With r²SCAN+rVV10, we obtain for a neutral S atom on As's site in clean GaAs(001) β2(2×4) (periodic surface cell, 2.55 nm²) (remark: this method missed its lab check; includes a rearrangement of the surface; the reference has a trapped carrier, so it depends on that one's depth) a segregation energy from the seventh atomic layer to the third atomic layer (a threefold site next to one anion) (negative if favourable) of -0.96 eV.